Experimentally, TiSi2 (Fddd) has a work function of 4.1 eV. Calculations on the C54 titanium disilicide(001) surface (space group Fddd) (6.4 Å film) with DFT-r2SCAN yield an E_vac − EF of 3.78 eV.
With DFT-HSE06, we obtain for Ta2NbVO10 (space group Pm) a calculated electronic band gap of 2.79 eV.